Calculated properties

## Rh(100) slab with a SiF adsorbate layer, supercell area of 1.16 nm²
rev-vdW-DF2 results
work function Φ at 13.8 nm⁻²: 6.38 eV
Δq_Bader per adsorbate (mean, negative for electron gain) at 13.8 nm⁻²: 0.94 e

## O-covered Ir(111) at a coverage of 15.7 O atoms/nm², starting from the clean surface, 0.76 nm² supercell
RPBE//r²SCAN+rVV10 results
remark: a rebuilt layer, which a real surface needn't reach; r2SCAN+rVV10 missed its lab check on level shifts
electron work function: 6.34 eV
change in work function from the unmodified surface: 0.98 eV